{"compound": "GaAlIn2Se6", "space_group": "R3m", "system": "ε_[11-20] = +0.75%, uniaxial", "method": "r2SCAN+D3(BJ)", "hole mass (harmonic mean over directions) [m_e]": 0.718, "energy relative to the unstrained cell [meV/atom]": 0.353, "uniaxial stress, positive in tension [GPa]": 0.624}
{"compound": "kyanite (Al2SiO5)", "space_group": "P-1", "system": "under uniaxial strain of -2.4% in the [100] direction, other dimensions fixed", "method": "r2SCAN+D4", "hole mass (harmonic mean over directions) [m_e]": 2.547}
{"compound": "Na2ZnMnCl6", "space_group": "R3", "system": "on the lattice of Na2CdMnCl6", "method": "DFT-PBEsol", "remark": "doubtful", "hole mass (harmonic mean over directions) [m_e]": 1.347}
{"compound": "greenockite (cadmium sulphide)", "system": "under uniaxial strain of +1% in the [1-100] direction, other dimensions fixed", "method": "PBEsol+D3(BJ)", "hole mass (harmonic mean over directions) [m_e]": 0.307, "experiment": "unstrained CdS (P63mc): hole mass 0.8 m_e (density-of-states)"}
{"compound": "PbLi2GeS3Se", "space_group": "Cm", "method": "DFT-r2SCAN", "hole mass (harmonic mean over directions) [m_e]": 0.528}
{"compound": "RaSrSTe", "space_group": "R3m", "method": "r2SCAN+rVV10", "hole mass (harmonic mean over directions) [m_e]": 0.517}
{"compound": "rhombohedral CuScO2", "system": "(0001) in-plane biaxial strain of +1.5%", "method": "DFT-r2SCAN", "remark": "doubtful", "hole mass (harmonic mean over directions) [m_e]": 1.018}
{"compound": "Cs3Cl2Br", "space_group": "P-3m1", "method": "PBEsol+D3", "remark": "doubtful", "hole mass (harmonic mean over directions) [m_e]": 2.822}
{"compound": "tin(II) sulfide", "space_group": "P21/m", "method": "r2SCAN-L", "hole mass (harmonic mean over directions) [m_e]": 0.210, "experiment": "SnS (orthorhombic, Pnma): hole mass 0.95 m_e (density-of-states)"}
{"compound": "Zn2MgCa3N2P2", "space_group": "Pm", "method": "DFT (LDA)", "hole mass (harmonic mean over directions) [m_e]": 0.247}
{"compound": "C4H5N3O5", "space_group": "P-1", "system": "pressure: 1 GPa", "method": "DFT-r2SCAN", "remark": "doubtful", "hole mass (harmonic mean over directions) [m_e]": 3.108}
{"compound": "C28H12F4N4O2S2", "space_group": "P-1", "system": "at 1 GPa", "method": "HSEsol", "remark": "doubtful", "hole mass (harmonic mean over directions) [m_e]": 1.645}